Calculated properties

When a surface Ga atom (bonded to 3 As, and to Cl of the adsorbate; 0.3 Å below the adsorbate-free surface's top heavy atom) beside the adsorbed product of the step TiCl4 → TiCl3* + Cl* on bare GaAs(110) surface (adsorption density 0.74 nm⁻²) is calculated with HSE06 ΔSCF on r2SCAN+rVV10 geometries (remark: its lab check passed, but had no case like this; the product may have lower forms), the Ga 2p3/2 relative binding energy (substrate line set to zero) is 0.15 eV. When a surface Ga atom (bonded to 4 O, and to S of the adsorbate; 1.9 Å below the adsorbate-free surface's top heavy atom) beside the adsorbed product of the step OH* + H2S → SH* + H2O on hydroxylated (010) surface of β-Ga₂O₃ with OH densities of 5.8 nm⁻² (terminal) and 5.8 nm⁻² (bridging) (adsorption density 0.73 nm⁻²) is calculated with PBEsol ΔSCF on r2SCAN+rVV10 geometries (remark: its lab check passed, but had no case like this; the product may have lower forms), the Ga 2p3/2 relative binding energy (substrate line set to zero) is 0.10 eV.